Simulation summary

Ca at the Σ3 (112)[1-10] symmetric tilt grain boundary in bcc Mo, one solute atom per 0.73 nm² by DFT (PBEsol) (remark: only its sign in r2SCAN was checked against measurements) → change in Griffith work of interfacial separation per solute atom (Rice-Wang, negative if embrittling), solute kept at the site where cleavage finds it -3.53 eV
Ru on the Si site at the (011) twin boundary in MnP-type NiSi, one solute atom per 0.66 nm² by RPBE (remark: not checked against measurements; may depend strongly on the coverage) → Rice-Wang strengthening energy per solute atom (positive = strengthening, negative = embrittling), solute in its most stable site on either fracture surface -0.43 eV
P at the coherent interface of Ir(111) with Ru(0001), one solute atom per 0.77 nm², matched at 1:1 surface cells, rotated by 0°, Ru strained by 0.5% and 0.5% by RPBE (remark: the same calculation in r2SCAN missed its lab check; an idealized interface, with no sites tried inside the Ru; the conductor would break within itself first) → Δ(2γ_int) per solute atom in the Rice-Wang model, solute on the Ir fracture surface (negative = embrittling) -3.25 eV
Hf at the fcc Cu Σ17(410)[001] symmetric tilt grain boundary, one solute atom per 0.79 nm² by DFT (r2SCAN) (remark: only its sign was checked against measurements) → change in Griffith work of interfacial separation per solute atom (Rice-Wang, negative if embrittling), solute kept at the site where cleavage finds it 1.38 eV, work of separation with solute minus that without, per area (solute not moved to another surface site after cleavage) 0.28 J m-2
interfacial In in the Rh(111)/SiO₂(0001) coincidence interface (crystalline SiO₂, α-quartz structure, O-terminated), one solute atom per 0.81 nm², matched at 13:4 surface cells, rotated by 13.9°, SiO2 strained by -1.5% and -1.5% by DFT (r2SCAN) (remark: this method missed its lab check; an idealized interface, with no sites tried inside the SiO2; the host has moments that may be an artifact; the fracture surfaces are metastable; the bare oxygen-rich face may have a lower form) → Δ(2γ_int) per solute atom in the Rice-Wang model, solute on the Rh fracture surface (negative = embrittling) -0.88 eV, ΔW_sep per unit area, solute staying with the Rh slab on separation -0.17 J m-2
Al replacing Si at the CoSi₂(111)/graphene-bilayer coincidence interface (Si-terminated CoSi₂), one solute atom per 1.10 nm², matched at 3:7 surface cells, rotated by 10.9°, graphene strained by 0.1% and 0.1% by rev-vdW-DF2 (remark: the same calculation in r2SCAN missed its lab check; an idealized interface, with no sites tried inside the graphene) → free-surface minus interface segregation energy per solute atom (Rice-Wang, negative = embrittling), with the solute on the CoSi₂ fracture surface 0.00 eV
Re at the coincidence interface of Cu(111) with Ta-terminated WC-type TaN(0001), one solute atom per 0.66 nm², matched at 4:3 surface cells, rotated by 30°, TaN strained by -0.6% and -0.6% by RPBE (remark: the same calculation in r2SCAN missed its lab check; an idealized interface, with no sites tried inside the TaN; the conductor would break within itself first) → Δ(2γ_int) per solute atom in the Rice-Wang model, solute on the Cu fracture surface (negative = embrittling) 1.43 eV
Zn substituting for Al at the coincidence interface of Al-terminated θ-CuAl2(001) with TiN(001), one solute atom per 0.72 nm², matched at 1:4 surface cells, rotated by 0°, TiN strained by 0.3% and 0.3% by RPBE (remark: the same calculation in r2SCAN missed its lab check; an idealized interface, with no sites tried inside the TiN) → free-surface minus interface segregation energy per solute atom (Rice-Wang, negative = embrittling), with the solute on the CuAl₂ fracture surface -0.31 eV
N interstitial at the metastable configuration of the coincidence-lattice interface between Al-terminated θ-CuAl₂(001) and Ta-terminated WC-type TaN(0001), one solute atom per 1.08 nm², matched at 3:15 surface cells, rotated by 15°, TaN strained by 0.1% and -3.7% by RPBE (remark: the same calculation in r2SCAN missed its lab check; an idealized interface, with no sites tried inside the TaN; the clean interface may be only metastable; it's nearly two separate defects in one place; may depend strongly on the coverage; the conductor would break within itself first; the fracture surfaces are metastable) → free-surface minus interface segregation energy per solute atom (Rice-Wang, negative = embrittling), with the solute on the TaN fracture surface -0.88 eV
C interstitial at the coincidence-site-lattice interface between B20 CoSi(001) and N-terminated TiN(111), one solute atom per 1.15 nm², matched at 6:15 surface cells, rotated by 0°, TiN strained by 1.5% and -2.4% by RPBE (remark: the same calculation in r2SCAN missed its lab check; an idealized interface, with no sites tried inside the TiN; the host has moments that may be an artifact; the interface was relaxed in a higher electronic state) → free-surface minus interface segregation energy per solute atom (Rice-Wang, negative = embrittling), with the solute on the TiN fracture surface 0.09 eV
C on a Si site at the Si-terminated CoSi₂(111)/N-terminated wurtzite AlN(0001̄) coincidence interface, one solute atom per 1.10 nm², matched at 9:13 surface cells, rotated by 13.9°, AlN strained by 0.7% and 0.7% by DFT (r2SCAN) (remark: this method missed its lab check; an idealized interface, with no sites tried inside the AlN; may depend strongly on the coverage; the conductor would break within itself first; includes a transfer of charge that parted faces wouldn't have) → free-surface minus interface segregation energy per solute atom (Rice-Wang, negative = embrittling), with the solute on the AlN fracture surface -2.02 eV, W_sep(segregated) − W_sep(clean) per unit area, solute on the AlN fracture surface -0.29 J m-2
Ni at the Rh(111)/TaN(0001) coincidence interface with Ta-terminated WC-type TaN, one solute atom per 1.00 nm², matched at 16:13 surface cells, rotated by 13.9°, TaN strained by 1.5% and 1.5% by DFT (r2SCAN) (remark: this method missed its lab check; an idealized interface, with no sites tried inside the TaN; the host has moments that may be an artifact; the conductor would break within itself first) → Δ(2γ_int) per solute atom in the Rice-Wang model, solute on the Rh fracture surface (negative = embrittling) -0.01 eV, ΔW_sep per unit area, solute staying with the Rh slab on separation 0.00 J m-2
P at the Mo(110)/TaN(0001) coincidence interface with N-terminated WC-type TaN, one solute atom per 1.05 nm², matched at 15:14 surface cells, rotated by 0.4°, TaN strained by 1.4% and -0.7% by RPBE (remark: the same calculation in r2SCAN missed its lab check; an idealized interface, with no sites tried inside the TaN; the fracture surfaces are metastable) → free-surface minus interface segregation energy per solute atom (Rice-Wang, negative = embrittling), with the solute on the TaN fracture surface -0.73 eV
Co substituting for Ni at the coincidence interface of NiAl(110) with Si-terminated 3C-SiC(111), one solute atom per 1.16 nm², matched at 10:14 surface cells, rotated by 10.9°, SiC strained by 1.4% and -0.6% by DFT (PBEsol) (remark: the same calculation in r2SCAN missed its lab check; an idealized interface, with no sites tried inside the SiC; includes a transfer of charge that parted faces wouldn't have) → free-surface minus interface segregation energy per solute atom (Rice-Wang, negative = embrittling), with the solute on the SiC fracture surface 1.44 eV
Zr at the coincidence interface of Mo(110) with two sheets of graphene, one solute atom per 1.12 nm², matched at 16:22 surface cells, rotated by 6.2°, graphene strained by -0.1% and -2.6% by r2SCAN+rVV10 (remark: the same calculation in r2SCAN missed its lab check; an idealized interface, with no sites tried inside the graphene) → change in ideal cleavage energy per impurity atom with the impurity staying on graphene (Rice–Wang, negative if weakening) 6.08 eV, change in the ideal work of separation per unit area, solute on the graphene side of the fracture 0.87 J m-2
Mg substituting for Al at the Σ3 (112)[11̄0] symmetric tilt grain boundary in IrAl with the CsCl structure, one solute atom per 0.88 nm² by DFT (PBEsol) (remark: not checked against measurements) → Rice-Wang strengthening energy per solute atom (positive = strengthening, negative = embrittling), solute in its most stable site on either fracture surface 0.04 eV